Computed values

Formula; Symmetry; System; expt.; Theory; Remark; Effective mass of electrons [m0]
Ga3Te2S; C2/m; -; -; LDA; -; 0.29
Sn2GeSiO8; C2/m; -; -; LDA; -; 0.26
Sb4SSe3Te2; Cm; -; -; r2SCAN+rVV10; doubtful; 1.14
HZO; C2/m; -; -; GLLB-SC; doubtful; 1.76
WMo3Se4S2Te2; Pm; -; -; optB88-vdW; -; 0.76
Mg3ZnTeSe3; Imma; -; -; optB88-vdW; -; 0.50
WMoSSe3; Cm; -; -; PBE+D3(BJ); doubtful; 0.56
Ge2SSe; Pm; atomically thin sheet, 1-layer; -; LDA; -; 0.22
W2PN3; Cm; -; -; PBEsol; -; 0.60
Mg3ZnGe2Si2N8; P1; -; -; LDA; -; 0.31
Ge2SeTe; P2_1/m; -; -; LDA; -; 0.21
beta-quartz silicon dioxide; -; -; SiO2 (amorphous): electron mass 0.5 m_e (film, tunnelling effective mass, thermally grown thin oxide, Fowler-Nordheim tunnelling); TASK; -; 0.54
CuAg3I4; P-43m; -; -; WC; -; 0.16
Na2Se2S; Cmc2_1; -; -; vdW-DF-cx; -; 0.36
InGaS2; R3m; atomically thin sheet, 2 layers thick; -; LDA; -; 0.20
Ga3Al2N5; Cm; -; -; PBEsol; -; 0.22
HfSSe; C2/m; atomically thin sheet, 2 layers thick; -; optB88-vdW; -; 0.50
InGaSSe; R3m; atomically thin sheet, 1-layer; -; PBE+D3; -; 0.17
SnSiO4; I41md; -; -; PBEsol; -; 0.28
Ga3Al3As4P2; P1; -; -; r2SCAN; doubtful; 0.36
YScTa2O8; P1; -; -; PBEsol; doubtful; 2.09
BaSrHfZrO6; C2/c; -; -; r2SCAN; -; 0.58
Al3Nb3N8; Pm; -; -; rev-vdW-DF2; -; 1.03
La2BiAlO6; R-3; -; -; PBE; -; 0.87
indium monotelluride; P-6m2; atomically thin sheet, 2 layers thick; -; LDA; doubtful; 0.12
Ge3Sn3N8; P-6; -; -; PW91; -; 0.17
Al5InP2As3Sb; P1; -; -; r2SCAN; doubtful; 0.46
Mg4ZnO5; Immm; -; -; LDA; -; 0.35
HfPtS4; P2/m; atomically thin sheet, 2 layers thick; -; r2SCAN+D3(BJ); doubtful: the cells may differ in a second way, such as a distortion that only some of them made, so their differences needn't come from the stated change; 0.42
rubidium cadmium bromide; Pm-3m; -; -; r2SCAN; -; 0.19
Li3NbTe3S; R3m; -; -; PBEsol; -; 1.39
Y4O4TeSe; Cmmm; -; -; TASK; doubtful; 2.83